Calculations on Li3AcSb2 (P-3m1) with HSE06 (remark: doubtful: it includes the strain energy of another functional's geometry) yield a formation energy of -1.01 eV atom⁻¹.
With optB88-vdW, we obtain for rhombohedral Cu3SrBa2As3 (R32) (42% unlike-species pairs, R32 ordering) (remark: doubtful: it includes the strain energy of another functional's geometry) a formation energy of -0.84 eV atom⁻¹.
With PBEsol, we obtain for rhombohedral NbSc2LiO6 (R3) a formation energy of -3.13 eV atom⁻¹.
Calculations on rhombohedral Be2CaNa2F8 (R-3m) with HSE06 yield a formation energy of -3.41 eV atom⁻¹.
Calculations on In2Sb2Se3Te3 (Imm2) with OFR2 (remark: doubtful: it includes the strain energy of another functional's geometry) yield a formation energy of -0.14 eV atom⁻¹.
With PBEsol, we obtain for monoclinic Sn2Cu2Ca (C2/m) a formation energy of -0.36 eV atom⁻¹.
With PET-OMat-S (machine-learned potential), we obtain for tetragonal V5W4Nb (P4/mmm) a formation energy of -0.04 eV atom⁻¹.
With RPA@r2SCAN, we obtain for hexagonal TiSe2 (P63/mmc) a formation energy of -1.08 eV atom⁻¹.
Calculations on cubic TaFeSr2O6 (Fm-3m) with r2SCAN yield a formation energy of -2.96 eV atom⁻¹.
Calculations on orthorhombic BiSnCu2Au2 (Cmmm) with r2SCAN yield a formation energy of -0.01 eV atom⁻¹.
With r2SCAN, we obtain for ZrRuSi (Pnma) a formation energy of -0.99 eV atom⁻¹.
With r2SCAN, we obtain for cubic AuAsF6 (Fm-3m) a formation energy of -1.78 eV atom⁻¹.
With BLYP, we obtain for Ca2Ir4ZnGa3 (P-4m2) (remark: doubtful: it includes the strain energy of another functional's geometry) a formation energy of -0.59 eV atom⁻¹.
With PBEsol, we obtain for rhombohedral ZnPtSr2 (R3m) a formation energy of -0.56 eV atom⁻¹.
With PBEsol, we obtain for hexagonal VLiTe2 (P63/mmc) a formation energy of -0.56 eV atom⁻¹.
With SevenNet-l3i5 (machine-learned potential), we obtain for hexagonal PtZrMg (P-62m) a formation energy of -0.79 eV atom⁻¹.
With RPA@r2SCAN, we obtain for trigonal SnGa2Co2 (P-3m1) (remark: doubtful: it includes the strain energy of another functional's geometry) a formation energy of -0.11 eV atom⁻¹.
Calculations on tetragonal Hf2Sr3S7 (I4/mmm) with LAK (remark: doubtful: it includes the strain energy of another functional's geometry) yield a formation energy of -2.07 eV atom⁻¹.
With r2SCAN, we obtain for Sr2Y2O5 (P4/mmm) a formation energy of -3.30 eV atom⁻¹.
With PET-OMat-S (machine-learned potential), we obtain for tetragonal Al3AuPr (I4mm) a formation energy of -0.65 eV atom⁻¹.
With SevenNet-0 (machine-learned potential), we obtain for Mn2RhN (P-6m2) a formation energy of -0.20 eV atom⁻¹.
Calculations on monoclinic SnPbMg2S4 (P2/m) with PBEsol yield a formation energy of -0.93 eV atom⁻¹.
With r2SCAN, we obtain for tetragonal Co8Ti (I4/mmm) (remark: doubtful: it includes the strain energy of another functional's geometry) a formation energy of -0.06 eV atom⁻¹.
With MS-PBEl, we obtain for tetragonal Ni2W (I4/mmm) a formation energy of -0.01 eV atom⁻¹.